Simulation summary

| Formula | Space group | Theory | Remark | Result |
|---|---|---|---|---|
| CuCo3Se4 | I-42m | r²SCAN | the magnetic order is undecided | total magnetic moment per atom 0.25 μB per atom |
| LiScZrO4 | P4322 | HSE06 | - | theoretical VBM–CBM gap 5.76 eV |
| CeRhSi2 | Cmcm | r²SCAN | - | maximum local moment m_max 0.76 μB; abs(P(E_F)) 54 % |
| Ti2WC3 | R-3m | r²SCAN | - | total magnetic moment per atom 0.00 μB per atom |